| formula | space group | system | method | result |
|---|---|---|---|---|
| α-silver vanadium trioxide (001) surface | #15 | t_film = 7.9 Å | r2SCAN | computed minimum direct band gap 2.129 eV |
| monoclinic Ni3Zn2B | #12 | - | r2SCAN | cell length a 16.77 angstrom; lattice parameter b 2.608 angstrom; cell parameter along the c axis 6.118 angstrom |